compound, symmetry, system, method, result, observed
NaP, "P212121, #19", -, LAK, net spin moment 0.00 Bohr magnetons per atom, -
CaSiF6, "R-3m, #166", -, HSE06, calculated minimum direct energy gap 9.85 eV; volumetric mass density 3.43 g/cm³, CaSiF6 (phase not stated): density 2.66 g/cm³ (291 K)
Y6Co6Ni16Al, Fm-3m, "j: 0.4, double counting: fixed, kelvin: 600", "PBEsol+DMFT at 600 K with J = 0.4 eV and a fixed double counting, paramagnetic", charge gap of the paramagnetic DMFT solution 0.0 eV; m*/m_band (DMFT) 1.7; DMFT electronic specific heat coefficient per formula unit 87.9 mJ/(mol K²); largest dynamically screened local magnetic moment along a single axis in the paramagnetic phase (DMFT) 0.5 Bohr magnetons; max. local √⟨m_z²⟩ (DMFT) 1.41 Bohr magnetons, -
CsAuO, "I4/mmm, #139", -, HSE06, calculated VBM–CBM gap 2.51 eV, -
Fe3Ni, "P4/mbm, #127", -, r²SCAN, volumetric mass density 8.07 g/cm³; energy relative to the most stable decomposition products 75 meV per atom; cohesion energy 4.65 eV atom⁻¹; N(E_F) 0.70 per eV per atom, -
CaBe13, Fm-3c, -, r2SCAN+rVV10, volumetric mass density 1.95 g/cm³; energy relative to the most stable decomposition products -70 meV per atom; cohesion energy 3.87 eV atom⁻¹; N(E_F) 0.10 per eV per atom, density 1.904 g/cm³ (X-ray density)
orthorhombic PbF2, -, -, r²SCAN, fraction of the positive thermal expansion cancelled by negative-Grüneisen phonons at room temperature (r2SCAN) 0.0 %, -
Rb2MnTiCl6, "Cm, #8", -, r2SCAN+U+rVV10, atomic volume 26.4 Å³ per atom, -
Li2MgZnP2, P-4m2, -, r2SCANh, atomic volume 16.7 Å³ per atom, -
AuMo3SeI5, "P-1, #2", -, r²SCAN, volumetric mass density 5.82 g/cm³; energy relative to the most stable decomposition products 32 meV per atom; cohesion energy 3.35 eV atom⁻¹, -
GeAs2Te4, C2/m, -, r2SCAN+rVV10, net spin moment 0.00 Bohr magnetons per atom, -
CdBe4S5, "I-4, #82", -, PBE, atomic volume 16.3 Å³ per atom, -
Hf5Ir3, P63/mcm, -, r²SCAN, volumetric mass density 16.23 g/cm³; energy relative to the most stable decomposition products 15 meV per atom; cohesion energy 7.50 eV atom⁻¹; N(E_F) 0.87 per eV per atom, -
CsTlO2, "R-3m, #166", -, r2SCAN+rVV10, heat of formation -1.14 eV atom⁻¹, -
NaAcO2, "R-3m, #166", -, r²SCAN, atomic volume 17.5 Å³ per atom, -
RbAg, Pm-3m, -, r²SCAN, volumetric mass density 4.21 g/cm³; cohesion energy 1.65 eV atom⁻¹; N(E_F) 0.11 per eV per atom, -